Computed values

PBE0-D3(BJ) on r2SCAN+rVV10 geometries run on amorphous HfSiO4, reaction Hf-O + H2S → Hf-SH + H-O of one molecule with one Hf-O bond, at one 2.02 Å bond picked as typical, with the attacked Hf bonded to 6 O, and the leaving O to 3 Hf at angles of 113° and 147° to the bond (remark: not checked against measurements; a learned potential made the glass; other bonds change too; the search is unsure in glasses with a metal; includes a lasting rearrangement of the glass) finished: energy of the molecular precursor state relative to the gas-phase molecule plus the empty glass = 0.49 eV
r²SCAN run on zinc oxide, native Zn interstitial neighboring S substituting for O, energetically preferred configuration in each charge state (remark: not checked against measurements) finished: minimum eigenvalue of the elastic dipole tensor P(q = +2), electron chemical potential at the VBM (positive for a defect that expands the host) = 24.0 eV, intermediate principal value of the elastic dipole tensor (positive = expansive) for charge state +2, Fermi level at the VBM = 25.6 eV, P_1 in the +2 charge state for E_F = E_v (elastic dipole principal values ordered P_1 ≥ P_2 ≥ P_3, positive for dilatation of the crystal) = 26.2 eV
PBEsol ΔSCF on r2SCAN+rVV10 geometries run on a-Si₃N₄ with 4.3 NH₂/nm² and 4.3 NH/nm², C atom (in a molecule with no bond to the surface; bonded to 2 H and 2 C; 2.4 Å above the adsorbate-free surface's top heavy atom) of intact adsorbed Ru(EtCp)2, at a coverage of 0.86/nm² (remark: its lab check passed, but had no case like this; one small patch, and a learned potential made the glass; the surface is metastable, as it has a lower form) finished: C 1s core ionization energy (relative to the vacuum level of the surface with no adsorbate, calibrated using one experimental peak) = 289.53 eV
r2SCAN+rVV10//rev-vdW-DF2 run on reaction Hf(MeCp)2(NH3)* → Hf(MeCp)2* + NH3* on Hf/N-terminated HfN(100) (remark: this method puts whole depositions too far uphill) finished: energy change of the surface reaction, each species adsorbed on its own = -1.07 eV
ωB97M-V/SMD//B3LYP-D4 run on the intermediate in the aqueous cleavage of the Si-O bond of Si(OH)-O at a corner of the cube Si8O12, whose other corners bear H (a cluster model of SiO2) by HF, 3 further explicit waters, etchant at 1 mol/L, associative path; at this point: adduct finished: bond order (Wiberg) of the Si–O linkage to the departing fragment = 0.55, Wiberg bond index of the newly formed Si–F bond = 0.49
DD-r2SCAN run on IGZO (P2/m, no. 10), missing Zn atom neighboring N substituting for O, cation-ordered structure, O site coordinated by 2 Ga + 2 Zn (mean distance 1.99 Å), total magnetic moment 2 μB for q = +1 and 1 μB for q = 0 (remark: one charge is never the lowest (negative U)) finished: ΔQ (+1/0) = 3.05 amu^½ Å, largest shift in atomic position between the relaxed +1 and 0 charge states = 0.17 Å
rev-vdW-DF2 run on IrO(chd) adsorbed on Ir(100), chd: 1,3-cyclohexadiene (remark: this method missed its lab check) finished: E_form using solid Ir and CH₄, H₂O and H₂ gases as references = 5.02 eV
ωB97M-V//ωB97X-D3(BJ) run on the gas-phase dissociation WF6(thf)⁺ (in loosely held pieces) → WF6⁺ + THF, thf: tetrahydrofuran (remark: not checked against measurements) finished: dissociation energy at 0 K = 4.80 eV
dielectric-dependent r2SCAN hybrid on r2SCAN geometries run on gallium nitride (P6₃mc, no. 186), Be on Ga's site at the threading edge (a-type) dislocation, Burgers vector 1/3⟨11-20⟩, line along [0001], glide plane (1-100), core structure: 5/7 ring, one defect per 10.4 Å of line (remark: the same calculation in r2SCAN missed its lab check in Si) finished: dislocation binding energy (positive = attractive), E_F at 51% of the gap above the VBM, charge +1 at the core and -1 in the bulk = 1.97 eV
HSE06+D3(BJ) run on W vacancy (V_W) close to the interface between amorphous HfO₂ and the underlying monolayer WS₂, 3.1 Å inside the 1L-WS₂ from interface 2, site with 6 bonds to S (remark: one site in one model) finished: spin-only total magnetic moment of the supercell, charge state +2 = 0.00 Bohr magnetons, d_min(S–S) across the vacancy, q = +2 = 2.91 Å
HSE06 on r2SCAN+rVV10 geometries run on rock salt ZnO with Ga on 12.5% of the cation sites and compensating vacancies on 6.25% of the cation sites, stress-free, one quasi-random Zn39Ga6O48 cell (remark: the same calculation in r2SCAN+rVV10 missed its lab check) finished: relative energy with respect to the wurtzite phase = 176.1 meV per formula unit
HSE run on 4H-silicon carbide, Mg substituting for Si neighboring Mg substituting for Si, energetically preferred configuration in each charge state (remark: the spin is unsure; not checked against measurements) finished: (+/0) thermodynamic transition level above the valence band edge = 0.35 eV, ∂(ε(+1/0) − E_VBM)/∂P = 0 meV/GPa, ∂(E_CBM − ε(+1/0))/∂P = 3 meV/GPa